Simulation summary

Within DFT (r2SCAN), NiHfO4 (space group P2/c) is found to have a shear modulus of elasticity of 99 GPa and a Young's modulus E of 256 GPa.
Within DFT (r2SCAN), V$_7$HfGd$_7$SiO$_{32}$(100) surface (space group Fmm2, No. 42) is found to have a γ$_{surf}$ of 0.5 J/m^2.
Within DFT (r2SCAN), SnNbZr$_2$YC$_3$(10$\bar{1}$0) surface (space group P6$_3$mc, No. 186) is found to have an E$_{vac}$ − E$_F$ of 3.3 eV.
Ta3Ru (space group P4/nmm) was studied in DFT (r2SCAN), where its B$_0$ equals 241 GPa.
Within r²SCAN+rVV10, the (001) surface of InIr3Te2S3 (space group P212121) is found to have a γ$_{surf}$ of 1.2 J/m^2.
Ga$_5$Cd$_2$Cu$_4$Na(210) surface (space group P4/mbm, No. 127) was studied in DFT (r2SCAN), where its γ$_{surf}$ equals 0.7 J/m^2.
Within DFT (r2SCAN), Cu$_3$LaCaSi (space group Cmmm, No. 65) is found to have a volume of 21 Å^3/atom.
Within DFT (r2SCAN), the (111) surface of CaPt12Zn3 (space group Im-3m) (remark: on (111), with the saddle 0.17 eV below the gas) is found to have a dissociative adsorption barrier of gas-phase H$_2$O (r2SCAN) of 0.00 eV.
Th$_5$Si$_4$(0001) surface (space group P6/mmm, No. 191) was studied in DFT (r2SCAN), where its γ$_{surf}$ equals 1.6 J/m^2.
(CH$_4$)(S$_8$) (space group P4/n, No. 85) was studied in r²SCAN+D4, where its calculated bandgap equals 2.6 eV.
Within DFT (r2SCAN), Nb$_8$Cu$_9$O$_{24}$ (space group C2/m, No. 12) is found to have a crystallographic density D$_x$ of 5.04 g/cm^3, a formation energy with respect to competing phases of 56 meV/atom, a cohesive energy (E$_{coh}$) of 5.84 eV atom⁻¹ and a D(E$_F$) of 0.18 per eV per atom.
Within DFT (r2SCAN), W$_6$ZnO$_{12}$ (space group R$\bar{3}$, No. 148) is found to have a net spin moment of 0.0 μB per atom.
Within DFT (r2SCAN), Nb$_2$GaLiO$_4$ (space group P6$_3$/mmc, No. 194) is found to have a shear modulus of elasticity of 107 GPa and a Young's modulus E of 259 GPa.
Within DFT (r2SCAN), CaHg5Zn2S8 (space group P-42m) is found to have a calculated bandgap of 0.8 eV.
ordered In$_{1.5}$Ga$_{0.5}$O$_3$ (space group Ia$\bar{3}$, No. 206) was studied in r²SCAN+rVV10, where its volume equals 12 Å^3/atom.
Zn$_6$Ho$_2$Si$_3$ (space group P$\bar{6}$2m, No. 189) was studied in DFT (r2SCAN), where its surface energy of the most stable facet and termination equals 1.08 J/m^2, its work function ϕ of the energetically favoured termination of the easiest-to-form crystal face equals 4.08 eV and its Si fraction of the lowest-energy surface in top view equals 33 %.
Within vdW-DF3-opt2, aluminum sulfide (space group P31c, No. 159) is found to have a calculated bandgap of 2.3 eV. Experiment gives Al2S3 (α, P61) a band gap of 4.1 eV (300 K).
Within r²SCANh, Mo$_2$KO$_5$ (space group Immm, No. 71) (remark: the magnetic order is undecided) is found to have a max. atomic moment of 0.31 Bohr magnetons, a saturation magnetic polarisation J$_s$ of 0.08 T and a min(E$_{non}$-FM) − E$_{FM}$ of 5 meV per magnetic atom.
Within r²SCAN+rVV10, YLa$_2$O$_3$(10$\bar{1}$1) surface (space group P$\bar{3}$m1, No. 164) is found to have an E$_{vac}$ − E$_F$ of 2.7 eV.
Within r²SCAN+rVV10, ThLi$_2$I$_6$ (space group P$\bar{3}$1m, No. 162) is found to have a volume of 37 Å^3/atom.
ZnKAs (space group P6$_3$/mmc, No. 194) was studied in r²SCAN+rVV10, where its net spin moment equals 0.0 μB per atom.
Zn$_{15}$Mg$_{16}$SrTe$_{32}$ (space group P$\bar{4}$2m, No. 111) was studied in HSEsol, where its crystallographic density D$_x$ equals 4.62 g/cm^3 and its formation energy with respect to competing phases equals 37 meV/atom.
TiHfCN (space group R3m, No. 160) was studied in DFT (r2SCAN), where its B$_0$ equals 264 GPa.
Within the study of doping limits (r²SCAN+rVV10, against HSE06's band edges), PtSiS (space group Pbca) is found to have a p-type pinning level E$_{pin}$ − E$_{VBM}$ of -0.51 eV, an n-type Fermi-level limit below E$_C$ of -0.64 eV and a larger of the doping-limit offsets E$_C$ − E$_{lim}$(n) and E$_{lim}$(p) − E$_V$ of -0.51 eV.